At the DFT (r2SCAN) level, Nb2Pt3 (space group #71) shows a ΔE_f of -0.73 eV atom⁻¹.
According to r2SCAN+rVV10, Rb4Au6Se3S2 (space group #157) has a ΔE_f of -0.68 eV atom⁻¹.
At the DFT (r2SCAN) level, Sc35InSb18P18 (space group #156) shows a ΔE_f of -1.34 eV atom⁻¹.
According to DFT (r2SCAN), CuNi3O6 (space group Cmmm) has a ΔE_f of -0.94 eV atom⁻¹.
According to HSE06+D3, Bi2Sb2Te3Se3 (space group R3m) has a ΔE_f of -0.28 eV atom⁻¹.
According to DFT (r2SCAN), ZrMnGe (space group #62) has a ΔE_f of -0.71 eV atom⁻¹.
According to DFT (r2SCAN), NaBa16Ag7Sc8O32 (space group #139) has a ΔE_f of -2.73 eV atom⁻¹.
At the DFT (r2SCAN) level, PrZn11 (space group #141) shows a ΔE_f of -0.26 eV atom⁻¹.
According to DFT (r2SCAN), Sc3Ti2N4 (space group C2/m) has a ΔE_f of -1.90 eV atom⁻¹.
At the DFT (r2SCAN) level, CsPaO3 (space group #221) shows a ΔE_f of -3.30 eV atom⁻¹.
According to r2SCAN+D4, Ag4Ta7NbF48 (space group #1) has a ΔE_f of -3.06 eV atom⁻¹.
According to HSE06+D3, InP has a ΔE_f of -0.29 eV atom⁻¹. Experiment gives it a formation enthalpy of -85 kJ/mol (cubic).
According to DFT (r2SCAN), kyawthuite (BiSbO4) has a ΔE_f of -1.51 eV atom⁻¹.
According to hybrid DFT (HSE06), ScAlCO (space group #166) has a ΔE_f of -1.84 eV atom⁻¹.
At the DFT (r2SCAN) level, MgPt2Ga2 (space group Pmmn) shows a ΔE_f of -0.73 eV atom⁻¹.
According to DFT (r2SCAN), CsBaPS4 (space group #62) has a ΔE_f of -1.43 eV atom⁻¹.
According to hybrid DFT (HSE06), CaSn(BO3)2 (space group #148) has a ΔE_f of -2.50 eV atom⁻¹.
At the DFT (r2SCAN) level, double perovskite Nd2MgTiO6 shows a ΔE_f of -3.52 eV atom⁻¹.
At the r2SCANh level, orthorhombic CaGeO3 perovskite shows a ΔE_f of -2.48 eV atom⁻¹. Measurements on CaGeO3 (triclinic, P-1) find a formation enthalpy of -1285.3 kJ/mol (298 K).
At the r2SCAN+U level, orthorhombic Gd2TiO5 shows a ΔE_f of -3.71 eV atom⁻¹.
According to DFT (r2SCAN), Ba2P2S6 (space group #14) has a ΔE_f of -1.39 eV atom⁻¹.
According to DFT (r2SCAN), PdTl2 (space group #140) has a ΔE_f of -0.17 eV atom⁻¹.
According to DFT (r2SCAN), Be4Te3Se (space group #115) has a ΔE_f of -0.56 eV atom⁻¹.
At the hybrid DFT (HSE06) level, wurtzstannite Cu2CdGeS4 shows a ΔE_f of -0.54 eV atom⁻¹.
According to r2SCAN+D4, SbTeSe4 (space group #10) has a ΔE_f of -0.08 eV atom⁻¹.
At the DFT (r2SCAN) level, DyMgIn (space group P-62m) shows a ΔE_f of -0.51 eV atom⁻¹.
According to r2SCAN+rVV10, CuHgInTe3 (space group #122) has a ΔE_f of -0.27 eV atom⁻¹.
According to DFT (r2SCAN), Ag16Cd7NiSi8O32 (space group #5) has a ΔE_f of -1.46 eV atom⁻¹.
At the DFT (r2SCAN) level, Pb3TiO5 (space group #4) shows a ΔE_f of -1.94 eV atom⁻¹.
According to DFT (r2SCAN), Ag16OsTa15O48 (space group #148) has a ΔE_f of -2.14 eV atom⁻¹.
According to r2SCAN+rVV10, Sm2Se2S (space group #63) has a ΔE_f of -2.28 eV atom⁻¹.
At the r2SCAN+U+rVV10 level, GaCrO3 (space group #11) shows a ΔE_f of -2.19 eV atom⁻¹.